Simulation summary

1. Al adatom on free-standing O-doped 1H-MoSe2 monolayer (one upper-face Se replaced by O): r2SCAN+rVV10 (remark: not checked against measurements) through-sheet diffusion barrier from above, starting at the landing site 2.88 eV, penetration barrier from below, relative to the landing site 1.97 eV
2. gaseous TaF3, name: tantalum trifluoride: binary-encounter-Bethe (BEB) theory on Hartree-Fock orbitals with an ωB97M-V threshold (remark: not checked against measurements; Hartree-Fock's electronic state may differ from DFT's) total ionisation cross section σ_ion for 10 eV electrons 0.344 Å², total ionisation cross section σ_ion for 12 eV electrons 0.758 Å², total ionisation cross section σ_ion for 15 eV electrons 1.26 Å², total ionisation cross section σ_ion for 20 eV electrons 2.02 Å², total ionisation cross section σ_ion for 30 eV electrons 3.98 Å², total ionisation cross section σ_ion for 50 eV electrons 5.85 Å²
3. HBr-adsorbed InP(110) (surface density 2.0 HBr nm⁻², no preadsorbed species), removal of one surface atom as PBr3(g), cell area 1.47 nm²: RPBE//r2SCAN+rVV10 (remark: not checked against measurements; an upper bound) lowest removal energy found among the sites, with any ligands supplied by the surface 3.98 eV
4. p(2×2) buckled-dimer reconstruction of clean Si(100), gain peak (mostly the antisymmetric C-H stretch of CH3 bonded to N; the lower in wavenumber of 2 such) in the infrared difference spectrum (after less before, reacting groups only, field normal to the surface, 20 cm-1 line width) of the step SiMe3(NMe2) → SiMe3* + NMe2*, simulation cell of 1.2 nm²: r2SCAN+rVV10 (remark: the product may have lower forms) harmonic wavenumber 2998 1/cm
5. cobalt adatom on rhodium (100): transition-state theory on RPBE with r2SCAN+rVV10's prefactor (remark: the same calculation in r2SCAN+rVV10 missed its lab check on barriers; the prefactor is assumed, and may be tenfold off) adatom-surface atom exchange rate per path at 25 °C 2.7e-06 s⁻¹, adatom-surface atom exchange rate per path at 100 °C 0.012 s⁻¹, adatom-surface atom exchange rate per path at 250 °C 170 s⁻¹, adatom-surface atom exchange rate per path at 400 °C 35000 s⁻¹
6. L21 Ni2HfGa: RPBE + Boltzmann transport with electron-phonon scattering (remark: the same calculation in r2SCAN missed its lab check) ρph(295 K) 60.4 uOhm cm, electron mean free path at 295 K, ρλ/ρph 1.70 nm
7. the gas-phase reaction Si(NEt2)(OMe)3 → SiH(OMe)3 + EtN=CHMe: transition-state theory on r2SCAN-D4//PBE0-D3(BJ) (remark: not checked against measurements) log10 of the high-pressure-limit rate constant in s⁻¹ at 200 °C -19.2, log10 of the high-pressure-limit rate constant in s⁻¹ at 300 °C -13.6, log10 of the high-pressure-limit rate constant in s⁻¹ at 400 °C -9.6
8. bare TiN(100) surface, recoil ejection of N from the surface, kick 50° from the outward normal at a random open azimuth to the N atom, which has 5 N-Ti bonds to the surface and is outermost, 0.71 nm² cell at 0 K: RPBE on r2SCAN geometries (remark: not checked against measurements) unrelaxed removal energy of neutral N (all atoms fixed) 7.87 eV